We ran r2SCAN meta-GGA on orthorhombic ZnCdSn2O4 (Amm2) and found that its calculated band gap Eg is 0.28 eV.
We ran HSEsol on tetragonal ordered Na0.8Li0.2Br (I4/mmm) ([001] axis strained uniaxially by -1%) and found that its calculated band gap Eg is 5.12 eV.
When rhombohedral AsCl3 (butter of arsenic) (R-3) (at 1 GPa) is calculated with GW (G0W0 from PBE), the calculated band gap Eg is 5.42 eV.
We ran DFT (PBEsol) on Cd2STe (P3m1) (P3m1 order with 12% unlike pairs) and found that its calculated band gap Eg is 0.00 eV.
We ran PBE0 on trigonal K2AgI3 (P-3m1) and found that its calculated band gap Eg is 4.05 eV.
When Hf3ZrO8 (Amm2) is calculated with B3LYP, the calculated band gap Eg is 6.39 eV.
We ran PBE0@PBE on rhombohedral InAlO3 (R-3c) and found that its calculated band gap Eg is 4.41 eV.
We ran WC on β-quartz silicon(IV) oxide (+1.5% biaxial strain parallel to (0001)) and found that its calculated band gap Eg is 5.81 eV. Experimentally, unstrained SiO2 (amorphous, fused silica) has a band gap of 8.9 eV.